Calculated properties

Ag2Sn3 (P-3m1), -3% uniaxial deformation along [11-20] by DFT-PBE (remark: doubtful) -> strain energy Es 2.221 meV per atom